Compound, Space group, Functional, Remark, Energy relative to the P-62c order [meV/atom]
hexagonal Ga6IrTeSe, "P-6, hexagonal", BEEF-vdW, doubtful: it includes the strain energy of another functional's geometry, 3.508